Calculations on a free-standing 0.42 nm diameter [110] nanowire of TaN [Fm-3m] (4 atoms per repeat, as Ta2N2) with r2SCAN meta-GGA (remark: magnetic here, unlike the bulk, perhaps spuriously; another spin state competes; another spin state is nearly tied, and may conduct very differently) yield a max. site magnetic moment of 0.34 μ_B, a min. on-site moment μ$_{min}$ (negative if antiparallel to μ$_{max}$) of 0.02 μ_B and a Σμ_i over all atoms in the 4-atom cell of 0.72 μ_B.
With DD-PBE0 on HSE06 geometries, we obtain for the zirconium–fluorine complex (Zr$_{Y}$–F$_{O}$) in bixbyite yttrium oxide (charge +1, spin 1/2, on the Y site with 6 O at a mean 2.28 Å, about C1 symmetry) a total spin-up minus spin-down population of the F atoms of 0.02 electrons, a total spin-up minus spin-down population of the O atoms of 0.32 electrons, a total spin-up minus spin-down population of the Y atoms of 0.19 electrons and a total spin-up minus spin-down population of the Zr atoms of 0.47 electrons.
With r2SCAN meta-GGA, we obtain for an O atom (bonded to 3 Ga; 2.72 Å from the defect) at an O vacancy (charge 0; the missing O was bonded to 2 Ga and 1 Zn; nearest metals Zn at 1.6 Å, Ga at 1.7 Å, Ga at 1.7 Å, Ga at 3.2 Å and Ga at 3.7 Å) in amorphous ternary oxide containing gallium and zinc in a mole ratio of 5 to 1 (remark: not checked against measurements; a learned potential made the glass; with the core hole its sign may differ) an O 1s binding energy shift in the initial-state approximation, relative to the O mean in the pristine film of 0.28 eV and an initial-state ΔBE(O 1s) vs. the same atom without the defect of 0.09 eV.
With ωB97M-V/SMD//B3LYP-D4 with no outer waters, we obtain for aqueous [La(HO2)2(OH)(H2O)3] (roughly dodecahedral, singlet, ligand bound by 2 O and 2 OH, protonated at coordinated O ×2; ligand, in any protonation state: peroxide) a highest occupied orbital eigenvalue ε$_H$ of -9.288 eV, an E(LUMO) (may correspond to a diffuse state) of 0.502 eV, a solvation free energy (continuum model) of -260.0 kJ/mol and a molecular dipole moment of 13.42 D.
With r2SCAN meta-GGA, we obtain for H_i near Al$_2$O$_3$/In-terminated InP(001) (9.1 Å into the InP from interface 1, the upper cation-terminated (001) face of InP against Al2O3, bonded to 1 P at charge +1, bonded to 1 In at charge -1) (remark: one site in one model; its depth differs with its charge; the same calculation in HSE06 missed its lab check) an effective correlation energy U (negative for negative-U behavior), charge state 0 of -0.52 eV.
With HSE06//r²SCAN+rVV10, we obtain for the removal of one surface atom as SiF4(g) on β-Si$_3$N$_4$(0001) slab functionalized with F (6.0 nm⁻²) and NH (6.0 nm⁻²), with HF subsequently adsorbed at 4.0 nm⁻² (1.50 nm² cell) (remark: not checked against measurements; a rebuilt layer, which a real surface needn't reach; an upper bound) a minimum removal energy over the sites sampled, any ligands coming from the surface of 3.10 eV.
With r²SCAN ΔSCF on r²SCAN+rVV10 geometries, we obtain for a C atom (in a molecule with no bond to the surface; bonded to 3 H and C) of intact adsorbed SiMe3(OEt) on Si(100)-2×1 surface saturated with H–Si–Si–OH dimers, all oriented the same way within a row (coverage 0.85 per nm²) (remark: its lab check passed, but had no case like this; the surface is metastable, as it has a lower form) a C 1s binding energy (referenced to the vacuum level of the adsorbate-free surface, calibrated to one measured line) of 290.25 eV.
With RPBE//r²SCAN+rVV10, we obtain for the ligand transfer F* + AlCl(CH3)2 → Cl* + AlF(CH3)2, which hands Cl to the added Zr atom (originally bonded to 6 F; already with 1 Cl in place of as many F) on β-ZrF4(100) with one added ZrF4 unit (1.54 nm² cell) (remark: not checked against measurements) an adsorption energy before reaction (negative if bound) of -0.60 eV, a reaction energy at infinite separation of both reactants and products of 0.38 eV, a reaction energy to the adsorbed products, referenced to the separated reactants, excluding desorption of -0.48 eV, a desorption energy of the product molecule of 0.86 eV and a net reaction energy including product desorption, relative to the separated reactants, for the lowest-energy surface form found of 0.19 eV.
With r2SCAN meta-GGA, we obtain for PdSi (palladium monosilicide) [No. 62] (MnP-type structure, axes b < a < c, in shear on (001) along [010], other stresses relaxed) (remark: the structure may change to another form before the highest stress) a strain perpendicular to the slip plane at a shear strain of 11.4% of 2.9 %, a strain perpendicular to the slip plane at a shear strain of 12.2% of 3.6 % and a strain perpendicular to the slip plane at a shear strain of 14% of 4.4 %.
Calculations on H at an interstitial site in amorphous In-Ga-Zn oxide (In:Ga:Zn = 5:1:6 at. ratio) (162-atom sample no. 3) with r²SCAN + transition-state theory (remark: a learned potential made the glass; the activation energy is too high, to judge by measurements) yield a log₁₀(D₀ / cm² s⁻¹) for charge state +1, 100–400 °C of -0.9.
With optB88-vdW//rev-vdW-DF2, we obtain for HCOO/Rh(111) with 1.9 EtCp nm⁻² preadsorbed (1.57 nm² cell) (remark: the same calculation in rev-vdW-DF2 missed its lab check on clean surfaces; the clean surface's cell may differ in width) an adsorption energy penalty vs. the clean surface (positive = weaker binding) of -0.09 eV.
With harmonic transition-state theory on optB88-vdW//rev-vdW-DF2, we obtain for the dissociation of adsorbed TaCl$_5$ into adsorbed TaCl$_4$ and Cl on the Ta-covered, Si-terminated TaSi$_2$(10$\bar{1}$2) surface (17.7 Ta nm⁻²) (1.53 nm² cell) (remark: the same calculation in rev-vdW-DF2 missed its lab check on clean surfaces' barriers; the surface itself rearranges; an adsorbed state may be short-lived; it may split as it lands; the layer has a lower arrangement that the search missed; may be too fast, as any rise to the separated fragments isn't counted) a log10 of the forward rate constant in s⁻¹ at 200 °C of 8.1, a log10 of the forward rate constant in s⁻¹ at 300 °C of 8.9 and a log10 of the forward rate constant in s⁻¹ at 400 °C of 9.4.
With RPBE, we obtain for a single Cl adatom on Ru(10-10) (remark: the same calculation in r2SCAN+rVV10 missed its lab check on barriers; the slab's magnetism may be an artefact) an activation energy for adatom hopping along the easiest direction of 0.501 eV.
Calculations on the pre-reaction complex of the gas-phase protolysis Ta(NH$_2$)$_2$F$_3$ + NH$_3$ → Ta(NH$_2$)$_3$F$_2$ + HF (singlet) with ωB97M-V//ωB97X-D3(BJ) (remark: not checked against measurements) yield a H$_{rel}$ (298 K, separated reactants as zero) of -83.4 kJ/mol.
With r²SCAN+rVV10 on r²SCAN geometries, we obtain for cleavage fracture on a (100) plane decorated with Si_Mo substitutional defects in Mo (molybdenum) [No. 229] (2.52 Si per nm² or 1 per 4 primitive cells of the plane, neutral cell, cut between atomic planes 1.58 Å apart) (remark: not checked against measurements; r2SCAN probably overstates the clean faces' magnetism) a relaxed W$_{sep}$ (total for the two surfaces) of 6.93 J/m2.
With RPBE//rev-vdW-DF2, we obtain for CH$_3$N* → CH$_2$N* + H* on Si/Ti-terminated Ti$_5$Si$_3$(0001) (remark: not checked against measurements; the program warned about an electronic state) a ΔE of reaction with adsorbates at infinite separation of -0.57 eV.